1. GaS, sheet, on the lattice of GaSe: HSE06@PBE CBM depth below vacuum 4.23 eV
2. ordered Sn0.5Ge0.5Se, 2D sheet, +2% uniaxial strain along a shortest lattice vector: HSE (remark: doubtful) CBM depth below vacuum 3.54 eV
3. BP (boron phosphide), 2D sheet: PW91 CBM depth below vacuum 4.24 eV
4. BiSbBr6, 2D sheet: GGA-PBE CBM depth below vacuum 4.11 eV
5. Ta2BiScO4S4, 2D sheet: GGA-PBEsol (remark: doubtful) CBM depth below vacuum 3.62 eV
6. TiS2, sheet: HSE CBM depth below vacuum 5.45 eV
7. GeSe (germanium monoselenide), 2D sheet, -1.5% biaxial strain in its plane: RPBE (remark: doubtful: it relaxed to a cell whose proportions differ from the given one's by over 8%) CBM depth below vacuum 3.23 eV
8. NiO2 (nickel dioxide), 2D sheet, +3% biaxial strain in its plane: SCAN CBM depth below vacuum 7.10 eV
9. W3S5Te, 2D sheet, -0.75% biaxial strain in its plane: GGA-PBEsol (remark: doubtful) CBM depth below vacuum 3.35 eV
10. Ge2SbScSe5, 2D sheet, -2% biaxial strain in its plane: HSE (remark: doubtful) CBM depth below vacuum 3.76 eV
11. PtHfS4, 2D sheet: HSE06@PBE CBM depth below vacuum 4.95 eV
12. BiAsSe2Te, 2D sheet, +1% biaxial strain in its plane: GGA-PBE (remark: doubtful) CBM depth below vacuum 5.09 eV
13. MoSeTe, 2D sheet: LAK (remark: doubtful) CBM depth below vacuum 3.34 eV
14. WMoO6, sheet: GGA-PBEsol (remark: doubtful) CBM depth below vacuum 8.58 eV
15. Ti2S3Se, sheet: r²SCAN CBM depth below vacuum 5.85 eV
16. SnSSe, 2D sheet: GGA-PBE (remark: doubtful) CBM depth below vacuum 5.80 eV
17. BiSnSbTe4, 2D sheet, +1% uniaxial strain in its plane, at right angles to a shortest lattice vector: GGA-PBEsol CBM depth below vacuum 4.44 eV
18. ordered AlTe0.5Se0.5, 2D sheet, -1% biaxial strain in its plane: LDA CBM depth below vacuum 3.87 eV
19. ordered Sn0.5Ge0.5HfO3, 2D sheet: SCAN (remark: doubtful) CBM depth below vacuum 2.71 eV
20. AlCoP2S6, sheet: LDA CBM depth below vacuum 4.03 eV
21. ordered W0.5Mo0.5Te2, 2D sheet, +1% biaxial strain in its plane: HSE06@PBE CBM depth below vacuum 3.34 eV
22. Ga6Se5S, 2D sheet: rev-vdW-DF2 (remark: doubtful) CBM depth below vacuum 4.26 eV
23. BN (boron nitride), 2D sheet, +3% biaxial strain in its plane: rev-vdW-DF2 CBM depth below vacuum 1.73 eV
24. Sb2Ge3O9, 2D sheet, +1.5% uniaxial strain in its plane, at right angles to a shortest lattice vector: LAK CBM depth below vacuum 1.86 eV
25. Au2SO4 (gold(I) sulfate), 2D sheet: HSE03 CBM depth below vacuum 3.65 eV
26. GeSb2S2Te2, 2D sheet, +1.6% biaxial strain in its plane: r²SCAN (remark: doubtful) CBM depth below vacuum 5.65 eV
27. ordered Sb2Se2.5S0.5, 2D sheet, +1.6% uniaxial strain in its plane, at right angles to a shortest lattice vector: PBE0@PBE CBM depth below vacuum 4.20 eV
28. ordered ZrSe1.5S0.5, 2D sheet: GGA-PBE CBM depth below vacuum 5.21 eV
29. ordered Cd0.5Zn0.5F2, 2D sheet, +3.6% uniaxial strain along a shortest lattice vector, other dimensions held: LAK CBM depth below vacuum 4.47 eV
30. MoO2Br2, sheet, +0.5% biaxial strain in its plane: optB88-vdW CBM depth below vacuum 5.84 eV
31. YLaGeI2, 2D sheet: MS2 (remark: doubtful) CBM depth below vacuum 4.31 eV
32. MoSe2 (molybdenum diselenide), 2D sheet: HSE CBM depth below vacuum 3.83 eV